Computed values

Formula	Symmetry	Case	Theory	Remark	Surface energy [J/m2]	observed
(0001) V₂Mn surface	P-3m1, no. 164	13.0 Å thin film	LDA	doubtful: it includes the strain energy of another functional's geometry	3.29	-
Co	Fm-3m	(110) surface, 8.7 Å film	PBE	-	2.44	Co (Fm-3m): mean surface energy 1.95 J/m² (solid-vapour, near melting point)
(10-10) wurtzite copper(I) chloride surface	P6₃mc, no. 186	9.9 Å thin film	vdW-DF	-	0.14	-
(10-10) Co₂NiSi₆ surface	P-3m1, no. 164	13.1 Å thin film	PBE	doubtful: it includes the strain energy of another functional's geometry	1.91	-